Computed values

formula, symmetry, case, theory, remark, result
"OH-terminated a-InGaZnO4, reconstructed, with 6.9 Cl/nm² substituted for OH", -, "recoil ejection of ZnCl from the surface, kick along the outward normal to the group ZnCl as a whole with ligands that it shared with its neighbours, which has 3 Zn-O, 1 Zn-Cl and 2 Cl-Zn bonds to the surface and whose Zn lies 1.70 Å below the highest atom, 1.16 nm² cell at 0 K", r2SCAN, a learned potential made the glass, mean Bader charge on the bonded Cl neighbors before the kick -0.62 e; mean Bader charge on the bonded O neighbors before the kick -1.24 e; mean Bader charge on the bonded Zn neighbors before the kick 1.27 e
aluminum nitride (AlN), -, "pair made of a N self-interstitial and B incorporated on the Al sublattice (N_i–B_Al), charge +3, Cs symmetry, local vibrational mode: the 2nd highest of 5", r2SCAN, the structure may be metastable in r2SCAN, fraction of the mode's kinetic energy localized on the defect's B atom 0.66; mode kinetic energy fraction on N at 1.45 Å from the defect B atom (higher value of 2 such neighbors) 0.16; proportion of the vibrational mode's kinetic energy carried by an N neighbour 1.45 Å away from the B of the defect (lesser share of 2 such neighbours) 0.16; tilt of the defect B atom's oscillation direction away from the c-axis 89 degrees
cubic ruthenium aluminide (RuAl), "Pm-3m, #221", "Ga randomly substituted for Al, 25.0 per 100 lattice sites, or 50% of the Al sites", PBEsol, -, typical Al–Al NN distance 2.95 Å; typical nearest-neighbor distance from Al to Ga 2.97 Å; typical nearest-neighbor distance from Al to Ru 2.57 Å; typical Ga–Ga NN distance 2.99 Å; typical nearest-neighbor distance from Ga to Ru 2.56 Å; typical Ru–Ru NN distance 2.96 Å
clean (10-10) surface of β-Si3N4, -, "C atom (bonded to 2 H, C and S) of intact adsorbed EtSH, coverage 0.76 per nm²", HSE06 ΔSCF on r2SCAN+rVV10 geometries, "its lab check passed, but had no case like this; less sure, as electrons probably drifted into a level that the hole pulls down", "C 1s BE (vs. E_vac of the adsorbate-free surface, one-point calibration to experiment) 292.26 eV"
Ru(cyclo[CCHCHCHCHCH]) adsorbed on Ru/Si-terminated CsCl-type RuSi(110) precovered with 14.4 Si per nm², -, 0.97 nm² cell, rev-vdW-DF2, this method missed its lab check on clean surfaces; the surface itself rearranges, "formation energy relative to Ru(s), CH4(g) and H2(g) 5.92 eV"
dissociation of adsorbed (CH3)2NNH2 into adsorbed CH3N(CH2)NH2 and H on Ru(0001) with 1.3 preadsorbed ethylbenzene molecules per nm², -, "1.59 nm² cell, PhEt: ethylbenzene", harmonic transition-state theory on RPBE//rev-vdW-DF2, "any barrier to entering the layer is left out; may be too fast, as any rise to the separated fragments isn't counted", "log10 of the reactive sticking coefficient at 300 °C, neglecting site blocking by the layer -15.1"
tetragonal ordered Mg0.5Zn0.5Se, "P-4m2, #115", "Pd incorporated on the Zn sublattice (Pd_Zn), an ordered alloy", DD-RSH-CAM, a charge may not be stable, lower limit of the stable charge states -2 e
a-InZnO (In:Zn = 5:1), -, "In atom (with a share of the trapped electrons; neighbours O at 2.05, 2.06 and 2.43 Å; nearest metal In at 2.91 Å; 2.26 Å from the defect) at an O vacancy (charge 0; the missing O was bonded to 3 In; nearest metals In at 2.3 Å, In at 2.3 Å, In at 2.4 Å, In at 2.8 Å and In at 3.2 Å)", LAK on r2SCAN geometries, "such values missed their lab check, which had only other elements; a learned potential made the glass", nuclear quadrupole interaction constant C_Q(¹¹⁵In) 451 MHz; asymmetry η_Q of the quadrupole coupling tensor 0.25
"SiH3CH3 on tetragonal MoSi2(112), Si-terminated, precovered with (CH3)3CN (2.4 nm⁻²)", -, 1.65 nm² cell, rev-vdW-DF2, -, C–H bond length in the adsorbate 1.10 Å; C–Si bond length in the adsorbate 1.88 Å; longest Si–H bond in the adsorbed species 1.50 Å
anatase titania, "I41/amd, #141", "Cr incorporated on the Ti sublattice (Cr_Ti), net spin 2 μB at charge +2 and 1 μB at charge +1", r2SCAN + one-dimensional multiphonon theory with HSE06 coupling, "the same atoms are lower as another defect; the spin is unsure; the host also self-traps holes; from an extrapolated curve; such values missed their lab check badly, and real capture can be far faster", "σ_p (direct multiphonon, 300 K, q = +1) 1.5e-18 cm²"
amorphous In-Ga-Zn oxide (In:Ga:Zn = 3:2:1), -, "O atom (bonded to 1 In, 1 Ga and 1 Zn; 3.20 Å from the defect) at an O vacancy (charge +2; the missing O was bonded to 1 Ga and 3 Zn; nearest metals Zn at 2.4 Å, Zn at 2.5 Å, Zn at 2.6 Å, Ga at 2.7 Å and In at 3.1 Å)", HSE06 on r2SCAN geometries, such values missed their lab check; a learned potential made the glass, C_Q(¹⁷O) 4.13 MHz
diamond(111) with one C–H bond at each surface C atom, -, "band of the antisymmetric Si-C stretch of CH3 bonded to Si (2 modes per cell) at the reacting site after the step C-H* + SiMe3(NMe2) → C-SiMe3* + HNMe2, 0.9 nm² cell", r2SCAN+rVV10, the product may have lower forms, intensity-weighted band centre (harmonic) 661 cm-1; harmonic frequency with H replaced by D 553 cm-1
cubic gallium antimonide (GaSb), "F-43m, #216", "primary knock-on antimony atom, bonded to 4 Ga, 144-atom cell at 0 K, kicked about 3° off [111], 68° from pointing at a bonded neighbour, on a line that passes 2.3 Å from the Ga atom 4.5 Å ahead, one trajectory after a recoil of 11.9 eV", PBEsol on r2SCAN geometries, not checked against measurements, stored energy E_stored of the displacement damage after structural relaxation 2.61 eV
W(CO)6 on the clean wurtzite ZnO(10-10) surface, -, "coverage 0.75 per nm², intact", rev-vdW-DF2//r2SCAN+rVV10, not checked against measurements, "energy of adsorption, negative when adsorption is favorable -1.10 eV"
"OH-terminated a-SiO2, 4.1 OH/nm²", -, "etch step (*O)2SiF(OH) + HF(g) + H2O(g) → (*O)SiF2(OH) + *OH + H2O(g) (HF breaking the Si-O back bond, with H2O as the proton's relay), at a site where one Si atom starts bonded to F at 1.59, O at 1.59, O at 1.61, O at 1.63 Å, 1.45 nm² cell", HSE06-D3(BJ)//r2SCAN+rVV10, "r2SCAN+rVV10 missed its lab check on barriers; one patch of a glass that a learned potential made; one site of one small amorphous model; the reference surface relaxed to a lower form; the surface is metastable, as it has a lower form", activation energy from the adsorbed state 0.43 eV
wet-etch step cleaving the Ge-H bond of GeH(SiH3)2-H (SiGe cluster model) with F⁻ and NH4⁺ in water, -, "3 further explicit waters, etchant at 1 mol/L, its parts already together, direct path with no adduct", ωB97M-V/C-PCM//B3LYP-D4, this method missed its lab check; the change with temperature is unreliable; ωB97M-V's barriers for Ge and SiGe are far above those from measured etch rates, log10 of the reaction rate per bond in 1/s from the Eyring equation at 80 °C with the preassociated etchant complex at 1 M -10.7
amorphous phase of CaMgSi2O6, -, "reaction Ca-O + NH3 → Ca-NH2 + H-O of one molecule with one Ca-O bond, at one 2.41 Å bond picked as typical, with the attacked Ca bonded to 7 O, and the leaving O to 1 Si and 3 Ca at angles of 98°, 101° and 161° to the bond", r2SCAN on r2SCAN+rVV10 geometries, not checked against measurements; a learned potential made the glass; other bonds change too; the search is unsure in glasses with a metal; includes a lasting rearrangement of the glass, initial-state energy (molecule next to the bond) referenced to the free gas and the bare glass 0.24 eV
3rd TS for Si-Ge cleavage with OH⁻(aq) as the etching species and the SiH2(GeH3)-GeH3 cluster standing in for SiGe, -, "no further explicit waters, etchant at 1 mol/L, associative path; at this point: H transfer", B3LYP-D4/C-PCM, -, Si–Ge distance to the leaving group 4.094 Å; magnitude of the unstable-mode frequency 1333 cm-1
Si dangling bond (backed by two Si and one O) with Sb in place of the Si near the interface of La-doped HfO2/SiO2 on Si(001), -, "0.4 Å into the Si from interface 4, the lower (001) face of Si against SiO2", HSE06, one site in one model; shallow levels aren't counted, charge state stable for all Fermi levels in the Si band gap 0.00 e
amorphous Al3O3N with one added Ca atom, -, "charge 0, mean over cells' lowest sites", r2SCAN, a learned potential made the glass, net spin moment 0.0 μ_B
amorphous phase of TiSi2O6, -, "one NO molecule, at one cell's bottleneck, in a ring of 3 Ti, 3 Si and 6 O atoms, centred 2.16 Å from the nearest atom of the undisturbed glass, closest contact N to O 2.32 Å", r2SCAN+rVV10, a learned potential made the glass; the search can miss sites where the gas takes an electron or reacts, "hop distance over the barrier 6.7 Å; maximum host-atom displacement between the endpoints of the migration step 0.1 Å; E_TS − E(shallower site) for that single hop at coarser settings 0.83 eV; diffusion barrier of that individual hop from its more stable site, with coarser settings 1.05 eV"
surface reaction Ti(CH3)Cl2(ads) → Ti(CH3)Cl(ads) + Cl(ads) on C49-TiSi2(021) with Si termination (lattice parameters a < c < b), -, -, harmonic transition-state theory on rev-vdW-DF2, "this method missed its lab check on barriers; the saddle has no imaginary mode on a rigid slab; the barrier may be far too high, as the path may not begin at the reactant's lowest pose; the saddle is mainly another motion than the bond's breaking", "lg(k_rev/s⁻¹) at 300 °C, site-normalised, unit coverages 4.4"
amorphous ZrB2 with one added Ga atom, -, "relaxed from the largest voids, mean over sites", RPBE on r2SCAN geometries, not checked against measurements; a learned potential made the glass, solution energy referenced to bulk Ga 0.77 eV
hexagonal vanadium mononitride (VN), "P-6m2, #187", Cr at an interstitial site (Cr_i), RPBE on r2SCAN geometries, not checked against measurements, solution energy of Cr relative to bulk Cr 8.32 eV
SiH3SiHSiH3 adsorbate on the CoSi(100) slab with mixed Co–Si termination and a pre-existing Cl adlayer of 8.5 atoms/nm², -, 1.17 nm² cell, optB88-vdW//rev-vdW-DF2, "the same calculation in rev-vdW-DF2 missed its lab check on clean surfaces; the surface itself rearranges; the layer rearranges into a higher form than its reference, and a lower one may exist", formation energy ΔE_f with respect to gaseous SiH4 and H2 0.50 eV; coverage-induced change in adsorption energy from the clean surface (positive if weaker) 3.57 eV
argutite (germania), -, "oxygen divacancy (v_O–v_O), charge +1, spin 1/2, about C2h symmetry, nucleus: Ge with 4 O at 1.86 to 1.97 Å, with the most spin, mean of 2 alike", PBEsol on HSE06 geometries, the isotropic part lacks core polarization, a_iso(⁷³Ge) -519 MHz; anisotropic ⁷³Ge hyperfine coupling constant b (A∥ = a + 2b) -5.63 MHz
an O vacancy near the interface of amorphous HfO2 on amorphous Al2O3, -, "3.0 Å into the amorphous HfO2 from interface 1, at a site bonded to 3 Hf", HISS, one site in one model; not converged with the cell's size; a lower structure may be missing; the same calculation in HSE06 missed its lab check, (+2/0) charge transition level above the VBM of amorphous HfO2 4.64 eV
C_i near the interface of nitrided SiO2 with polar-face 4H-SiC, -, "0.6 Å into the amorphous SiO2 from interface 2, the C face, (000-1), of 4H-SiC against nitrided SiO2, bonded to 1 N + 1 O + 1 Si at charge +2, bonded to 1 N + 1 O + 2 Si at charge -2", HSE06, one site in one model; this method missed its lab check, "C-13 Fermi contact hyperfine constant A_iso of the most spin-polarized atom, charge state -1 76.5 MHz"
the reaction Ni(EtCp)2(g) → Ni(s) + 19/2 C(s) + 9/2 CH4(g), -, -, RPBE//rev-vdW-DF2, "this method missed its lab check, putting depositions too far uphill", ZPE-uncorrected reaction energy (electronic energies only) -4.84 eV; reaction free energy at 200 °C with each gas at 1 bar -6.89 eV; reaction free energy at 300 °C with each gas at 1 bar -7.26 eV; reaction free energy at 400 °C with each gas at 1 bar -7.62 eV
P-4m2 phase of InAlP2 with magnesium substituted for 3.12% of its aluminum atoms (3.4×10²⁰ dopants per cm³), -, "ordered alloy, periodic array of neutral dopants, at the undoped r2SCAN lattice", r2SCAN, not checked against measurements, mean lattice strain Δa/a on cell relaxation 0.092 %; c-axis strain ε_c for an unconstrained cell 0.143 %; fractional change in lattice spacing normal to c if the supercell were relaxed 0.066 %; doping-induced linear strain coefficient β (ε = βN) 2.70 Å³; calculated bandgap shift caused solely by the dopants' lattice strain 0.002 eV
C on Si's site with added H near the interface of SiO2 on Si0.75Ge0.25(001) strained to Si, -, 3.5 Å into the Si0.75Ge0.25 from interface 1, HSE06, one site in one model; one charge is only metastable; this method missed its lab check, "ε(+1/0) − E_VBM, Si0.75Ge0.25 -0.13 eV"
acid ionization of [FeCl3(H2O)3] to [FeCl3(OH)(H2O)]⁻ and H⁺ with loss of H2O in aqueous solution, -, -, ωB97M-V/C-PCM//B3LYP-D4 with no outer waters and a literature proton hydration energy, the same calculation in ωB97M-V/SMD missed its lab check, acid dissociation constant (pKa) at 25 °C -0.3